DFT results

According to PBEsol, AgLaF4 (P4/mmm) has a formation enthalpy of -3.04 eV per atom.
At the HSE06 level, CuPtCo2 (P4mm) (remark: doubtful: it includes the strain energy of another functional's geometry) shows a formation enthalpy of -0.08 eV per atom.
According to PBEsol, Nb4PbGaC2 (P-6m2) has a formation enthalpy of -0.49 eV per atom.
According to RPA@r2SCAN, Ga2Tl (I4/mmm) has a formation enthalpy of 0.15 eV per atom.
According to LDA, PtPdFe4B4 (P4/m) (ferromagnetic) (remark: doubtful: it includes the strain energy of another functional's geometry) has a formation enthalpy of -0.23 eV per atom.
According to PBEsol, ZnLaP (P6_3/mmc) has a formation enthalpy of -0.93 eV per atom.
At the PBEsol level, Ga2Ru3Ti5 (P3m1) shows a formation enthalpy of -0.23 eV per atom.
At the PET-OMat-S (machine-learned potential) level, CuFe3 (Pm-3m) shows a formation enthalpy of 0.12 eV per atom.
At the SevenNet-0 (machine-learned potential) level, ScNb2Mg2 (I4/mmm) shows a formation enthalpy of 0.18 eV per atom.
According to r2SCAN+SOC, Cs2Ca2H2Cl3F (Cmme) has a formation enthalpy of -2.08 eV per atom.
According to SCAN, Cd5MgS4Te2 (P3m1) (remark: doubtful: it includes the strain energy of another functional's geometry) has a formation enthalpy of -0.76 eV per atom.
At the vdW-DF-cx level, KSnTe2 (I4/mcm) shows a formation enthalpy of -0.64 eV per atom.